Computed values

CH<sub>3</sub>OH adsorbed on the (111) face of iridium with an existing adlayer of 1.9 acac/nm², 1.61 nm² cell, acac: acetylacetonate | rev-vdW-DF2 | minimum bond length from adsorbed-species oxygen to surface iridium 2.25 angstrom | C–H bond distance in the adsorbate 1.10 angstrom | C–O bond distance in the adsorbate 1.44 angstrom | O–H bond distance in the adsorbate 1.02 angstrom